First-principles data

## zinc-blende ZnSe (F-43m), +3.38% shear strain between [110] and [001]
r²SCAN results
energy relative to the unstrained cell: 3.368 meV/atom
shear stress: 1.417 GPa

## Mn$_{2}$Pb (P6$_{3}$/mmc, No. 194)
GGA-PBEsol results
formation energy: 0.57 eV per atom

## ordered BeS$_{0.2}$Te$_{0.8}$ (R3m, No. 160)
r²SCAN results
volume: 21.0 Å³ per atom

## PtYZr (P4/nmm, No. 129)
rMS-RPBEl results
volume: 24.4 Å³ per atom

## MgHgZn2Te3Se (Cm)
GGA-PBEsol results
hole mass (harmonic mean over directions): 0.188 m_e
shear modulus (Hill average): 17.72 GPa
Young's modulus (Hill average): 47.16 GPa
highest zone-centre vibration of the computed cell: 285.5 cm⁻¹
energy of mixing from MgHgZn2Se4 and MgHgZn2Te4 in the I-42m structure: 7.350 meV/atom
Poisson's ratio (Hill average): 0.330

## AlNbW (I4mm, No. 107)
GGA-PBEsol results
resistivity times mean free path, ρλ (mean over directions): 16.57 10⁻¹⁶ Ω m²
resistivity times mean free path, ρλ (in the basal plane): 18.88 10⁻¹⁶ Ω m²
resistivity times mean free path, ρλ (along c): 13.32 10⁻¹⁶ Ω m²
Poisson's ratio (Hill average): 0.293
longitudinal speed of sound in a polycrystal: 5.521 km/s
transverse speed of sound in a polycrystal: 2.986 km/s

## Rb2AlH5 (P4/mmm)
HLE16 results
hole mass (harmonic mean over directions): 1.509 m_e

## CdHg$_{4}$Mg$_{2}$Se$_{7}$ (R3m, No. 160)
rev-vdW-DF2 results
remark: doubtful: it includes the strain energy of another functional's geometry
formation energy: -0.50 eV per atom

## Ba$_{2}$CN$_{2}$O (R$\bar{3}$m, No. 166), constrained to the Sr$_{2}$CN$_{2}$O lattice
HSE06+BSE results
refractive index at 589 nm with excitons: 2.022

## AgGa$_{2}$Lu$_{3}$ (P4/mmm, No. 123)
HSE results
calculated band gap: 0.00 eV

## AsGa$_{4}$InSb$_{4}$ (R3m, No. 160)
PET-OMat-S (machine-learned potential) results
remark: without LO-TO splitting
highest zone-center phonon: 232 cm⁻¹

## BaPtSn$_{2}$ (R$\bar{3}$m, No. 166)
r²SCAN results
density of states within about 0.2 eV of the Fermi level: 0.356 states/eV per atom
mean Fermi velocity: 6.982 10⁵ m/s
Drude plasma energy (mean over directions): 4.193 eV
Drude plasma energy (in the basal plane): 4.704 eV
Drude plasma energy (along c): 2.914 eV
resistivity times mean free path, ρλ (mean over directions): 21.07 10⁻¹⁶ Ω m²

## RbAsS₂ (Cc), +1% (010) biaxial strain
GGA-PBEsol results
volume: 31.9 Å³ per atom

## Cd3Hg2Zn3S8 (P3m1), -3% biaxial strain in the (0001) plane, other dimensions held
PET-MAD-S 1.6+D3(BJ) (machine-learned potential) results
remark: without LO-TO splitting
highest zone-center phonon: 369 cm⁻¹

## ClI$_{5}$In$_{2}$Pb (P1, No. 1)
HSE results
calculated band gap: 1.73 eV

## CuSnZr$_{2}$ (P4/mmm, No. 123)
HSE results
elastic Debye temperature: 281.4 K

## ZrReSn2S8 (C2/m)
HSE12s+SOC results
volume: 22.9 Å³ per atom

## InLaSiSn (Pmmm, No. 47)
SCAN+rVV10 results
density of states within about 0.2 eV of the Fermi level: 0.472 states/eV per atom
mean Fermi velocity: 7.509 10⁵ m/s

## Ag$_{2}$Mn (P4/nmm, No. 129), constrained to the TiAg$_{2}$ lattice
HSE results
remark: doubtful; without LO-TO splitting
highest zone-center phonon: 191 cm⁻¹

## Sc4FeRu3In4 (Imm2)
PET-OMat-S (machine-learned potential) results
bulk modulus: 101 GPa

## dizinc stannate (Zn$_{2}$SnO$_{4}$) (Imma, No. 74)
r²SCAN+D3(BJ) results
calculated band gap: 0.60 eV

## AlIn$_{2}$N$_{5}$Y$_{2}$ (R$\bar{3}$m, No. 166)
GGA-PBEsol results
hole mass (harmonic mean over directions): 0.620 m_e
shear modulus (Hill average): 89.89 GPa
Young's modulus (Hill average): 231.8 GPa
elastic constant C11: 321.6 GPa
elastic constant C12: 133.6 GPa

## LiCa2AgBr6 (R3), on the lattice of LiCa2AgCl6
r²SCAN+D4 results
remark: without LO-TO splitting
highest zone-center phonon: 332 cm⁻¹

## beta-Al2TiO5 (Cmcm), +2% uniaxial strain along [001], other dimensions held
r²SCAN results
static dielectric constant: 17.7

## BrO$_{4}$Sb$_{3}$ (P4/mmm, No. 123)
LAK results
calculated smallest direct gap: 1.939 eV

## Ba$_{2}$IrNZn (P4/mmm, No. 123), [110] axis strained uniaxially by +2%
N12 results
remark: without LO-TO splitting
highest zone-center phonon: 856 cm⁻¹

## ordered Al$_{0.8}$Ga$_{0.2}$N (R$\bar{3}$m, No. 166)
PET-MAD-S 1.6 (machine-learned potential) results
elastic constant C44: 160.2 GPa
Poisson's ratio (Hill average): 0.190
longitudinal speed of sound in a polycrystal: 10.09 km/s
transverse speed of sound in a polycrystal: 6.240 km/s
elastic Debye temperature: 1005 K

## Br$_{2}$ISc (P6$_{3}$/mmc, No. 194), constrained to the TlBr$_{2}$I lattice
r²SCAN results
remark: without LO-TO splitting
highest zone-center phonon: 151 cm⁻¹

## magnesium orthovanadate (Mg$_{3}$V$_{2}$O$_{8}$) (Cmce, No. 64), biaxially strained by +1.5% in the (100) plane
HSE results
calculated band gap: 4.92 eV
experiment: unstrained Mg3V2O8 (Cmce): optical gap 3.85 eV (fundamental absorption boundary, optical absorption)

## AuGaS$_{2}$ (Cc, No. 9)
TPSSh results
calculated band gap: 1.98 eV

## S$_{10}$Sn$_{3}$Zr$_{2}$ (P$\bar{3}$m1, No. 164)
rVV10 results
bulk modulus: 37 GPa

## Ba4SiGeO8 (Pmn21), at 4 GPa
PBE0-1/3 results
volume: 15.6 Å³ per atom